Computed values

Calculations on TbMn4Au in F-43m with PET-OMat-S (machine-learned potential) (remark: not the ground state) yield an incompressibility of 92 GPa.
Calculations on Rh$_5$RuAl$_6$ in Cmmm, No. 65 with r2SCAN yield an incompressibility of 217 GPa.